DFT results

When KNa5H4F2 [Cmmm, No. 65] is calculated with r²SCAN+D4, the harmonic mean of the directional hole effective masses is 1.490 m_e, the max. Γ phonon freq. (computed cell) is 984.9 cm-1 and the energy of mixing ΔE_mix (reference states: K3H2F and Na3H2F, both in space group I4/mmm) is 33.16 meV/atom.